Simulation summary

formula, symmetry, system, theory, remark, result
TiRhCuSn, F-43m, -, vdW-DF-C09, -, theoretical energy gap between occupied and unoccupied states 0.000 eV
AuGeZn, F-43m, "(110)-oriented surface, 10.7 Å film", HSE, doubtful: it includes the strain energy of another functional's geometry, surface energy per unit area 0.77 J/m²
tetragonal Na3S4Sb, -, "(100)-oriented surface, 10.6 Å film", MACE-MPA-0 (machine-learned potential), -, surface energy per unit area 0.25 J/m²
LaNi4Zn2, I4/mmm, "point defect Ni_Zn[0], 28-atom cell, from the pure elements", r²SCAN, -, formation energy E_f 0.47 eV